Formula  Symmetry  System  Functional  Remark  Result
LaMn2SiN  Cmcm  (100) surface, 3.8 Å film  N12  not the ground state; doubtful: it includes the strain energy of another functional's geometry  surface energy 1.96 J/m²
InZnPS  Cm, no. 8  -  DFT (PBEsol)  -  theoretical band gap 0.70 eV
ScLuO₃  Pnma, no. 62  (100) face, 5.6 Å slab  HSE12  doubtful: it includes the strain energy of another functional's geometry  surface energy 1.47 J/m²
Y₃Mg₄Sr  P4/mmm, no. 123  point defect Ag_Mg, 1 in every 16 substituted  PET-OMat-S (machine-learned potential)  -  substitution energy -0.35 eV